First-principles data

formula; symmetry; case; theory; remark; relative energy ΔE with respect to the preferred site at the step [eV]
platinum; Fm-3m; atomic sulfur adsorbed on the (111) surface, step adsorption of S on unreconstructed Pt(557), A steps ({100} microfacets), 13.6 Å wide terraces, 1 S per 8.3 Å of step, binding to 1 Pt in the edge row; DFT-PBEsol; "not checked against measurements; on a coarse k-mesh; may be a saddle"; 2.01